Calculated properties

formula & system & functional & remark & result \\
\hline
one added water molecule (whole or as two hydroxyls) in amorphous In-Zn oxide (In:Zn = 1:5) & Fermi level at the conduction band minimum, against water vapour & HSE06 (relaxed in HSE06) & a learned potential made the glass; not checked against measurements, and a related check on crystals missed; without dispersion & standard deviation over sites beside voids of the formation energy (charge 0, as two hydroxyls) 0.58 eV; standard deviation over sites beside voids of the formation energy (charge 0, as a whole molecule) 0.64 eV \\
incorporated water (one molecule, as H2O or two hydroxyls) in amorphous In-Ga-Zn-O with [In]:[Ga]:[Zn] = 1:2:1 & Fermi level at the conduction band minimum, against water vapour & HSE06 & a learned potential made the glass; not checked against measurements, and a related check on crystals missed; without dispersion & standard deviation over sites beside voids of the formation energy (charge 0, as two hydroxyls) 0.27 eV; standard deviation over sites beside voids of the formation energy (charge 0, as a whole molecule) 0.20 eV \\
molecular O2 trapped interstitially in an amorphous In/Ga/Zn oxide, In:Ga:Zn = 2:1:2 & Fermi level at the conduction band minimum, against O2 gas & DD-PBE0 & a learned potential made the glass; not checked against measurements, and a related check on crystals missed; without dispersion & standard deviation of the formation energy across sites adjacent to voids in charge state 0 0.43 eV; standard deviation of the formation energy across sites adjacent to voids in charge state -1 0.36 eV; standard deviation of the formation energy across sites adjacent to voids in charge state -2 0.32 eV \\
interstitially incorporated H2 molecule in amorphous-phase InGaZnO4 & Fermi level at the conduction band minimum, against H2 gas & HISS & a learned potential made the glass; not checked against measurements & standard deviation of the formation energy across sites next to voids where H2 remains intact (q = 0) 0.09 eV \\
interstitially incorporated N2 molecule in amorphous-phase In2O3 & Fermi level at the conduction band minimum, against N2 gas & HISS & a learned potential made the glass; not checked against measurements; without dispersion & standard deviation of the formation energy across sites adjacent to voids in charge state 0 0.24 eV \\
interstitial N2 molecule in a-InGaO with In:Ga = 1:1 & Fermi level at the conduction band minimum, against N2 gas & HISS & a learned potential made the glass; not checked against measurements; without dispersion & standard deviation of the formation energy across sites adjacent to voids in charge state 0 0.53 eV \\
interstitially incorporated H2 molecule in amorphous-phase Ga2O3 & Fermi level at the conduction band minimum, against H2 gas & HSE06 & a learned potential made the glass; not checked against measurements & standard deviation of the formation energy across sites next to voids where H2 remains intact (q = 0) 0.15 eV \\
molecular H2 trapped interstitially in an amorphous In/Ga/Zn oxide, In:Ga:Zn = 4:2:3 & Fermi level at the conduction band minimum, against H2 gas & HSE06 (relaxed in HSE06) & a learned potential made the glass; not checked against measurements & standard deviation of the formation energy across sites next to voids where H2 remains intact (q = 0) 0.07 eV \\
an interstitial H2 molecule in amorphous In-Zn oxide (In:Zn = 1:3) & Fermi level at the conduction band minimum, against H2 gas & DD-PBE0 & a learned potential made the glass; not checked against measurements & standard deviation of the formation energy across sites next to voids where H2 remains intact (q = 0) 0.24 eV \\
interstitial H2 molecule in a-GaZnO with Ga:Zn = 1:2 & Fermi level at the conduction band minimum, against H2 gas & DD-PBE0 & a learned potential made the glass; not checked against measurements & standard deviation of the formation energy across sites next to voids where H2 remains intact (q = 0) 0.08 eV \\
molecular N2 trapped interstitially in an amorphous In/Ga/Zn oxide, In:Ga:Zn = 3:1:1 & Fermi level at the conduction band minimum, against N2 gas & HISS & a learned potential made the glass; not checked against measurements; without dispersion & standard deviation of the formation energy across sites adjacent to voids in charge state 0 0.45 eV \\
interstitial H2 molecule in a-InGaO with In:Ga = 3:1 & Fermi level at the conduction band minimum, against H2 gas & HISS & a learned potential made the glass; not checked against measurements & standard deviation of the formation energy across sites next to voids where H2 remains intact (q = 0) 0.08 eV \\
molecular O2 trapped interstitially in an amorphous In/Ga/Zn oxide, In:Ga:Zn = 3:2:1 & Fermi level at the conduction band minimum, against O2 gas & HSE06 & a learned potential made the glass; not checked against measurements, and a related check on crystals missed; without dispersion & standard deviation of the formation energy across sites adjacent to voids in charge state 0 0.39 eV; standard deviation of the formation energy across sites adjacent to voids in charge state -1 0.27 eV; standard deviation of the formation energy across sites adjacent to voids in charge state -2 0.29 eV \\
molecular N2 trapped interstitially in an amorphous In/Ga/Zn oxide, In:Ga:Zn = 1:1:4 & Fermi level at the conduction band minimum, against N2 gas & HISS & a learned potential made the glass; not checked against measurements; without dispersion & standard deviation of the formation energy across sites adjacent to voids in charge state 0 0.35 eV \\
incorporated water (one molecule, as H2O or two hydroxyls) in amorphous In-Ga-Zn-O with [In]:[Ga]:[Zn] = 1:3:6 & Fermi level at the conduction band minimum, against water vapour & HISS & a learned potential made the glass; not checked against measurements, and a related check on crystals missed; without dispersion & standard deviation over sites beside voids of the formation energy (charge 0, as two hydroxyls) 0.46 eV; standard deviation over sites beside voids of the formation energy (charge 0, as a whole molecule) 0.28 eV \\
molecular N2 trapped interstitially in an amorphous In/Ga/Zn oxide, In:Ga:Zn = 2:2:1 & Fermi level at the conduction band minimum, against N2 gas & HISS & a learned potential made the glass; not checked against measurements; without dispersion & standard deviation of the formation energy across sites adjacent to voids in charge state 0 0.56 eV \\